Simulation summary

| crystal | system | theory | remark | log₁₀ D_q (cm² s⁻¹), q = +1, at 100 °C | log₁₀ D_q (cm² s⁻¹), q = +1, at 200 °C | log₁₀ D_q (cm² s⁻¹), q = +1, at 300 °C | log₁₀ D_q (cm² s⁻¹), q = +1, at 400 °C |
|---|---|---|---|---|---|---|---|
| interstitial hydrogen in amorphous indium gallium zinc oxide (In:Ga:Zn = 5:1:6) | 162-atom sample no. 6 | HSE06 + transition-state theory with r²SCAN prefactors | a learned potential made the glass; the activation energy is too high, to judge by measurements | -13.8 | -11.3 | -9.7 | -8.6 |